Calculated properties

[r²SCAN+D3(BJ)] HgZnSTe [No. 3], As-for-Te substitution (AsTe) (next to 1 Hg and 3 Zn), 1 in 6: energy of substitution = 1.12 eV
[SCAN+rVV10] SrGaTaO5 [No. 15] (remark: doubtful: it includes the strain energy of another functional's geometry): E_form = -2.99 eV/atom
[r²SCAN] Pd2Si [No. 225]: D(E) averaged from about 0.4 eV below to about 0.4 eV above E_F = 0.439 states/eV per atom
[LDA] Y4BiAsTe2 [P2/m], neutral Bi vacancy, 32-atom cell, from the pure elements (remark: doubtful: it includes the strain energy of another functional's geometry): formation energy = 3.44 eV
[r²SCAN] Cu2CdGeTe4 [No. 121], Au-for-Cu substitution (AuCu), 1 in 8: energy of substitution = 0.35 eV
[r²SCAN-L] TaNbWAl9 [No. 42], Cd-for-Al substitution (CdAl) (next to 8 Al, 2 Nb, 1 Ta and 1 W), 1 in 27 (remark: doubtful: it includes the strain energy of another functional's geometry): energy of substitution = 1.03 eV
[GGA-PBEsol] ZrNi2Si [No. 194]: elastic constant C33 = 300.7 GPa, elastic constant C44 = 91.89 GPa, Poisson's ratio (Hill) = 0.288, v_L (polycrystal) = 6.588 km/s, v_t (polycrystal) = 3.597 km/s, Debye temperature (elastic) = 501.2 K
[MACE-MPA-0 (machine-learned potential)] PdAgSn2 [No. 164]: G_H = 15.60 GPa, isotropic Young's modulus in the Voigt–Reuss–Hill (VRH) scheme = 43.23 GPa, elastic constant C11 = 77.15 GPa, elastic constant C12 = 62.02 GPa, elastic constant C13 = 42.64 GPa, elastic constant C33 = 120.9 GPa
[HSE12] TaNbMo2 [No. 35], (010) face, 6.9 Å film: calculated band gap = 0.00 eV
[r²SCAN] HfMo2N3 [No. 182], neutral Hf-on-Mo antisite (HfMo) (site 2 of 2), 36-atom cell: average outward relaxation of the first-neighbor shell around the defect = -0.005 Å, largest atomic shift in the host crystal = 0.074 Å
[SCAN+rVV10] Fe2Pd9Bi [P4/mmm]: D(E) averaged from about 0.4 eV below to about 0.4 eV above E_F = 0.668 states/eV per atom, electron spin polarization in an energy window around E_F = -42.59 %, maximum local spin moment = 3.561 μB
[GGA-PBEsol] WMn2Ga [No. 225], (110) face, 6.2 Å film: calculated band gap = 0.00 eV